Simulation summary

Q: What does HSE06 give for Sc8AlInN10 (P2/m, No. 10) ((001) in-plane biaxial strain of +4.5%, no out-of-plane cell relaxation) (remark: doubtful: the step to a band edge, which was taken from another method's bands, may not hold here)?
A: The calculated band gap is 1.31 eV.